{"compound": "α-quartz SiO2", "system": "copper-hafnium pair (Cu_i–Hf_Si), charge 0, spin 1/2, about C1 symmetry, nucleus: O with 1 Si at 1.59 Å and 1 Hf at 1.98 Å, 2.64 Å from the atom with the most spin", "method": "HSE", "remark": "this charge is never the stable one", "p-projected spin magnetization within the atom's PAW sphere [electrons]": 0.061}
{"compound": "wurtzite AlN", "space_group": "P63mc", "system": "Ca on Al's site next to Ca on Al's site, charge +1, spin 3/2, about C1 symmetry, nucleus: N with 2 Al at 1.85 to 1.86 Å and 2 Ca at 2.22 to 2.28 Å, with the most spin", "method": "HSE", "remark": "the ground state is unsure", "p-projected spin magnetization within the atom's PAW sphere [electrons]": 0.505}
{"compound": "polar orthorhombic HfO2", "space_group": "Pca2_1", "system": "nitrogen-aluminum pair (N_O–Al_Hf), charge +3, spin 1/2, on the O site with 3 Hf at a mean 2.10 Å, about C1 symmetry, nucleus: O with 1 N at 1.35 Å and 2 Hf at 2.21 to 2.29 Å, 1.35 Å from the atom with the most spin", "method": "HSE", "remark": "the electron may be partly the host's own", "p-projected spin magnetization within the atom's PAW sphere [electrons]": 0.085}
{"compound": "θ-Al2O3", "space_group": "C2/m", "system": "hydrogen-hydrogen pair (H_i–H_i), charge +1, spin 1/2, about C1 symmetry, nucleus: O with 3 Al at 1.78 to 1.92 Å, 2.19 Å from the atom with the most spin", "method": "HSE", "remark": "this charge is never the stable one", "p-projected spin magnetization within the atom's PAW sphere [electrons]": 0.033}
{"compound": "HfZrO4", "space_group": "Pc", "system": "vacancy-strontium pair (V_O–Sr_Hf), polar orthorhombic phase, Hf and Zr in alternate (001) planes, charge +1, spin 1/2, on the O site with 2 Hf and 1 Zr at a mean 2.11 Å, about C1 symmetry, nucleus: O with 2 Hf at 2.11 to 2.18 Å, 1 O at 2.20 Å and 1 Zr at 2.21 Å, 2.2 Å from the atom with the most spin", "method": "HSE", "remark": "this charge is never the stable one", "p-projected spin magnetization within the atom's PAW sphere [electrons]": 0.409}
{"compound": "m-ZrO2", "system": "vacancy-strontium pair (V_O–Sr_Zr), charge +1, spin 1/2, on the O site with 3 Zr at a mean 2.09 Å, about C1 symmetry, nucleus: O with 3 Zr at 2.17 to 2.34 Å and 1 O at 2.24 Å, with the most spin", "method": "HSE", "remark": "this charge is never the stable one", "p-projected spin magnetization within the atom's PAW sphere [electrons]": 0.610}
{"compound": "beta-Ga2O3", "space_group": "C2/m", "system": "Ca on Ga's site next to Zn on Ga's site, charge -1, spin 1/2, on the Ga site with 4 O at a mean 1.84 Å and the Ga site with 6 O at a mean 2.00 Å, about C1 symmetry, nucleus: O with 3 Ga at 1.86 to 1.98 Å, 2.98 Å from the atom with the most spin", "method": "HSE", "p-projected spin magnetization within the atom's PAW sphere [electrons]": 0.021}